Simulation summary

Compound; Symmetry; Functional; Remark; Result
Ba2LuFeO6; Fm-3m; LAK; not the ground state; largest local magnetic moment (spin contribution) 2.779 Bohr magnetons
Ba2Ag2SeTeF2; P4mm; DFT (PBEsol); -; me* 0.27 mₑ